Calculated properties

| Crystal | Symmetry | System | Functional | Calculated min. direct gap [eV] |
|---|---|---|---|---|
| Tl2Cu2SnS4 | Ibam | with r2SCAN cell and atomic positions | PBE0 | 2.21 |